Computed values

harmonic transition-state theory on rev-vdW-DF2 gives H atom transfer from adsorbed AlH2(CH3) to the Al-terminated Al3Ti(110) surface, leaving AlH(CH3)* (remark: this method missed its lab check on barriers) a log10 of the forward rate constant in s⁻¹ (200 °C) of 9.8, a log10 of the forward rate constant in s⁻¹ (300 °C) of 10.5, a log10 of the forward rate constant in s⁻¹ (400 °C) of 11.0, a log10 of the backward rate constant in s⁻¹ (300 °C, per site at unit coverages) of 10.5 and a log10 of the reaction probability per collision from the gas (300 °C) of 0.0.
transition-state theory on optB88-vdW//r2SCAN+rVV10 gives the reaction SiCl4 → SiCl3* + Cl* (opening one of the surface's Si-O bonds) on dried amorphous SiO2 with 1.4 × 10¹⁴ free OH/cm² and strained, exposed surface Si (cell footprint 1.45 nm², gas pressure set to 10 Pa) (remark: r2SCAN+rVV10 missed its lab check on sticking probabilities; one patch of a glass that a learned potential made; the product can fall back, so it assumes a further step that takes 1 s; the slab has a lower form) a log10 of the net rate per site in s⁻¹, ignoring competing reactions (150 °C) of -1.4, a log10 of the net rate per site in s⁻¹, ignoring competing reactions (250 °C) of -1.2, a log10 of the net rate per site in s⁻¹, ignoring competing reactions (350 °C) of -1.8 and a log10 of the net rate per site in s⁻¹, ignoring competing reactions (450 °C) of -3.2.